DFT results

Q: What does HSE06@PBE give for Al4BGaN6 in Cm?
A: The theoretical bandgap is 4.76 eV.

Task: estimate the PBE+D3(BJ) result for MoNbSe8W2 in P3m1.
Answer: unit-cell edge length a 3.315 Å, c lattice constant 25.39 Å, ρ 8.167 g/cm³ and average nearest-neighbor distance ⟨dNN⟩ 2.548 Å

Task: estimate the DFT (r2SCAN) result for CoGePtSi in P2_1.
Answer: density of electronic states g(E) within roughly 0.2 eV on either side of the Fermi level 0.417 states/eV per atom

Task: estimate the MACE-MPA-0 (machine-learned potential) result for CsInHf2O6 in P4/mmm (at 3 GPa).
Answer: mean atomic volume 14.2 Å^3/atom

Q: What does SevenNet-l3i5 (machine-learned potential) give for HfSe2 in Fm-3m?
A: The formation enthalpy is -1.03 eV/atom.

Task: estimate the DFT (PBEsol) result for TiN in P63/mmc (remark: doubtful).
Answer: formation enthalpy -1.87 eV/atom
Experimentally, TiN (Fm-3m) has a formation enthalpy of -1.749 eV/atom (298.15 K).

Task: estimate the GFN1-xTB (tight binding) result for AlB3N4 in Pmm2 (P = 4.5 GPa).
Answer: mean atomic volume 9.6 Å^3/atom

Q: What does DFT (PBEsol) give for CoCu2Pt in P4mm?
A: The mean atomic volume is 12.2 Å^3/atom.

Task: estimate the DFT (PBEsol) result for a nanosheet of PdSe6Ta2 (uniaxial strain of +1.6% in the sheet plane, transverse to the shortest primitive vector, no Poisson relaxation).
Answer: electron work function 5.15 eV

Task: estimate the DFT (PBEsol) result for La2MgGe3Si3 in Amm2.
Answer: theoretical bandgap 0.00 eV

Q: What does DFT (LDA) give for BiLuO6Ti2 in P4/mmm (P = 6 GPa)?
A: The mean atomic volume is 11.1 Å^3/atom.

Task: estimate the DFT (PBE) result for PdPt2Se3 in Cmc21 (on the lattice of PdPt2Te3).
Answer: density of electronic states g(E) within roughly 0.4 eV on either side of the Fermi level 0.626 states/eV per atom

Q: What does DFT (r2SCAN) give for Ag3Au3Bi2 in Pmm2 (remark: doubtful: it includes the strain energy of another functional's geometry)?
A: The formation enthalpy is 0.16 eV/atom.

Q: What does DFT (PBEsol) give for a nanosheet of GeSb2SeTe3 (uniaxial strain of +3.6% in the sheet plane, transverse to the shortest primitive vector, no Poisson relaxation)?
A: The strain energy is 7.433 meV atom⁻¹ and the σ2D (uniaxial, tensile positive) is 2.950 N/m.

Q: What does rev-vdW-DF2 give for B8OsRh3 in Amm2 (remark: doubtful: it includes the strain energy of another functional's geometry)?
A: The formation enthalpy is -0.10 eV/atom.

Q: What does optB86b-vdW give for a nanosheet of Bi4GeSnTe8 (uniaxial ΔL/L0 = +1% along the in-plane direction orthogonal to a shortest lattice vector) (remark: doubtful: the k-points may have missed a band edge, or a crossing of bands)?
A: The VBM depth below vacuum is 5.26 eV.

Task: estimate the PET-OMat-S (machine-learned potential) result for cubic F2Sr in Fm-3m ((110) biaxial strain, ε∥ = +2%, ε⊥ = 0) (remark: without LO-TO splitting).
Answer: maximum zone-center phonon frequency (no LO-TO splitting) 258 cm-1
In the lab, unstrained F2Sr (fluorite, Fm-3m) shows a highest zone-centre phonon of 383 cm⁻¹ (300 K).

Task: estimate the PET-OMAD-S (machine-learned potential) result for Ge2NbSi2TaTi2 in Pmm2 ((010) in-plane biaxial strain of +2%).
Answer: mean atomic volume 15.7 Å^3/atom

Q: What does MACE-MPA-0 (machine-learned potential) give for NaCa2LaTi4O12 in P-42m?
A: The mean atomic volume is 11.7 Å^3/atom.

Task: estimate the DFT (PBE) result for Cd2HgZn2S5 in Cm (+1% uniaxial strain along [010]).
Answer: strain energy 0.386 meV atom⁻¹ and uniaxial stress (tension positive) 0.590 GPa

Q: What does PBEsol+D3 give for SnSi2O6 in C2?
A: The lowest Γ-point phonon frequency excluding acoustic modes (imaginary reported as negative) is 129.4 cm-1.

Task: estimate the DFT (PBE) result for AlBa4FeNb2O12 in Amm2 (uniaxial [010] strain of +4.5%, laterally clamped).
Answer: average nearest-neighbor distance ⟨dNN⟩ 2.134 Å and distance from barium to the closest atom in its first coordination shell 2.755 Å

Task: estimate the DFT (PBEsol) result for Bi2In2Ni3 in C2/m.
Answer: mean atomic volume 18.8 Å^3/atom

Q: What does SevenNet-0 (machine-learned potential) give for Cd2Se3Sn in P-3m1?
A: The C44 is 26.01 GPa, the Poisson's ratio from the Hill-averaged bulk and shear moduli is 0.330, the polycrystalline longitudinal sound velocity is 3.672 km/s, the speed of sound (shear waves, polycrystal) is 1.849 km/s and the Debye temperature from elastic wave velocities is 210.8 K.